Computed values

Task: estimate the r2SCAN+SOC result for Ga on the Si site (site 5 of 5) in trigonal PtNi3Si5 (P3m1) (on 1 of 20 sublattice sites).
Answer: density of states N(E) averaged over approximately EF ± 0.4 eV 0.283 states/eV per atom

Task: estimate the DFT-r2SCAN result for a neutral Ir-on-Rh antisite defect (next to 2 Ir and 10 Rh) in orthorhombic IrRh3 (Pmmm) (cell size N_atoms = 32).
Answer: density of states N(E) averaged over approximately EF ± 0.4 eV 1.179 states/eV per atom

Q: What does DFT-HSE06 give for Bi on the Sn site (site 1 of 3) in orthorhombic Ba2CuZn3Sn4 (C222) (on 1 of 12 sublattice sites)?
A: The density of states N(E) averaged over approximately EF ± 0.4 eV is 0.278 states/eV per atom.

Task: estimate the DFT-HSE06 result for tetragonal Pd9Ag2Sn (P4/mmm).
Answer: density of states N(E) averaged over approximately EF ± 0.4 eV 0.570 states/eV per atom

Task: estimate the r2SCAN-L result for a neutral In-on-Sb antisite in InAu2Sb (P-6m2) (32-atom cell).
Answer: density of states N(E) averaged over approximately EF ± 0.4 eV 0.327 states/eV per atom

Q: What does OFR2 give for orthorhombic CoNi3Cu3 (Imm2)?
A: The density of states N(E) averaged over approximately EF ± 0.4 eV is 1.094 states/eV per atom, the electron spin polarization in an energy window around EF is -45.44 % and the maximum local spin moment is 1.732 μB.

Task: estimate the OFR2 result for a neutral missing Cu atom (13-fold site) in tetragonal ordered Hf0.5Ti1.5Cu (P4mm) (cell size N_atoms = 24).
Answer: density of states N(E) averaged over approximately EF ± 0.4 eV 0.768 states/eV per atom

Task: estimate the r2SCAN+rVV10 result for a neutral missing Ca atom in tetragonal CaFe2SiP (I4mm) (cell size N_atoms = 25) (remark: doubtful: the cells may be in different spin or electronic states, so their differences needn't come from the stated change).
Answer: density of states N(E) averaged over approximately EF ± 0.4 eV 0.459 states/eV per atom and total magnetization of the cell 22.48 μB

Task: estimate the optB88-vdW result for Zr on the Hf site in rhombohedral Hf2V3Rh (R-3m) (on 1 of 8 sublattice sites) (remark: doubtful: the average over energy may be far from the value at the Fermi level itself, and can even change the other way).
Answer: density of states N(E) averaged over approximately EF ± 0.4 eV 0.955 states/eV per atom

Q: What does DFT-r2SCAN give for Au on the Co site in cubic CoNiCuSi (F-43m) (on 1 of 8 sublattice sites)?
A: The density of states N(E) averaged over approximately EF ± 0.4 eV is 0.416 states/eV per atom, the electron spin polarization in an energy window around EF is -11.94 % and the maximum local spin moment is 1.504 μB.

Q: What does AM05 give for cubic Rh3Sn (Pm-3m)?
A: The density of states N(E) averaged over approximately EF ± 0.4 eV is 1.127 states/eV per atom.

Task: estimate the DFT (LDA) result for tetragonal Ti4Zn (I4/mmm).
Answer: density of states N(E) averaged over approximately EF ± 0.4 eV 1.280 states/eV per atom

Task: estimate the DFT-r2SCAN result for monoclinic V5Pd7 (C2/m).
Answer: density of states N(E) averaged over approximately EF ± 0.4 eV 0.946 states/eV per atom

Q: What does DFT-PBEsol give for a neutral Sb-on-Pd antisite defect (site 2 of 3) in orthorhombic Sr3Pd4Sb4 (Pmmm) (cell size N_atoms = 33)?
A: The density of states N(E) averaged over approximately EF ± 0.4 eV is 0.381 states/eV per atom.

Task: estimate the DFT-HSE06 result for a neutral Ag-on-Sc antisite defect in tetragonal Sc2FeAg (P4/mmm) (cell size N_atoms = 32).
Answer: density of states N(E) averaged over approximately EF ± 0.4 eV 0.373 states/eV per atom

Q: What does SCAN+rVV10 give for Ag on the Zn site in cubic Au7Zn (Fm-3m) (on 1 of 4 sublattice sites)?
A: The density of states N(E) averaged over approximately EF ± 0.4 eV is 0.297 states/eV per atom.

Q: What does DFT-HSE06 give for neutral interstitial Kr in orthorhombic Y2PtPd5 (Pbam) (cell size N_atoms = 32)?
A: The density of states N(E) averaged over approximately EF ± 0.4 eV is 0.242 states/eV per atom.

Q: What does DFT-HSE06 give for In on the Sb site in trigonal Sc10Sn3Sb3 (P31m) (on 1 of 9 sublattice sites)?
A: The density of states N(E) averaged over approximately EF ± 0.4 eV is 0.534 states/eV per atom.

Task: estimate the DFT-PBEsol result for vanadium on the Ta site (site 1 of 2) in rhombohedral Ta4Cr3C7 (R3) (on 1 of 8 sublattice sites) (remark: doubtful).
Answer: density of states N(E) averaged over approximately EF ± 0.4 eV 0.497 states/eV per atom, electron spin polarization in an energy window around EF 12.19 %, total magnetization of the cell 3.686 μB and maximum local spin moment 1.535 μB

Q: What does DFT-HSE06 give for Cu on the In site (6-fold site) in trigonal Pt2In3 (P-3m1) (on 1 of 18 sublattice sites)?
A: The density of states N(E) averaged over approximately EF ± 0.4 eV is 0.206 states/eV per atom.

Task: estimate the r2SCAN+rVV10 result for Ir on the Rh site in tetragonal Zr2NbRh (P4/mmm) (on 1 of 8 sublattice sites).
Answer: density of states N(E) averaged over approximately EF ± 0.4 eV 0.931 states/eV per atom

Q: What does HSE06+D3(BJ) give for trigonal Ti3S4Se2 (P3m1)?
A: The density of states N(E) averaged over approximately EF ± 0.4 eV is 0.126 states/eV per atom.

Task: estimate the r2SCAN+rVV10 result for Ag on the Pt site (next to 4 Co and 8 Fe) in monoclinic Fe4CoPt3 (C2/m) (on 1 of 12 sublattice sites) (remark: doubtful: the cells may differ in a second way, such as a distortion that only some of them made, so their differences needn't come from the stated change).
Answer: density of states N(E) averaged over approximately EF ± 0.4 eV 0.569 states/eV per atom, electron spin polarization in an energy window around EF -56.06 %, total magnetization of the cell 60.82 μB and maximum local spin moment 3.268 μB

Task: estimate the DFT (LDA) result for tetragonal Sc2Cu2Bi (P4/mbm).
Answer: density of states N(E) averaged over approximately EF ± 0.4 eV 0.592 states/eV per atom

Q: What does HSE06+D3(BJ) give for Ga on the Sn site (site 3 of 4) in trigonal TaSn4S7Se3 (P3m1) (on 1 of 12 sublattice sites)?
A: The density of states N(E) averaged over approximately EF ± 0.4 eV is 0.155 states/eV per atom.

Task: estimate the r2SCAN+D3(BJ) result for AgSnF6 (P-1).
Answer: density of states N(E) averaged over approximately EF ± 0.4 eV 0.403 states/eV per atom

Q: What does DFT-PBEsol give for Ni substituting for Pd (5-fold site) in Y2Pd3PtGe4 (C222) (1 in 9)?
A: The density of states N(E) averaged over approximately EF ± 0.4 eV is 0.497 states/eV per atom.

Q: What does DFT-PBEsol give for a neutral missing W atom (next to 2 Mo, 4 Ta and 2 W) in monoclinic Ta2W3Mo2 (C2/m) (cell size N_atoms = 28)?
A: The density of states N(E) averaged over approximately EF ± 0.4 eV is 0.596 states/eV per atom.

Task: estimate the DFT-PBEsol result for Zr on the Hf site in monoclinic Ba2LaHfO6 (C2/m) (on 1 of 4 sublattice sites).
Answer: density of states N(E) averaged over approximately EF ± 0.4 eV 0.819 states/eV per atom

Task: estimate the optB88-vdW result for a neutral Pd interstitial in YPtPdIn (P63mc) (32-atom cell).
Answer: density of states N(E) averaged over approximately EF ± 0.4 eV 0.502 states/eV per atom

Task: estimate the DFT-r2SCAN result for Cd on the In site (site 2 of 2) in monoclinic CaIn2SnTe4 (P2/m) (on 1 of 8 sublattice sites).
Answer: density of states N(E) averaged over approximately EF ± 0.4 eV 0.374 states/eV per atom

Task: estimate the MVS result for tetragonal CaCu2Al2 (I4/mmm).
Answer: density of states N(E) averaged over approximately EF ± 0.4 eV 0.436 states/eV per atom